Compound; Symmetry; Method; Formation energy per atom [eV per atom]
half-Heusler ScPdBi; F4̄3m, cubic; SCAN; -0.99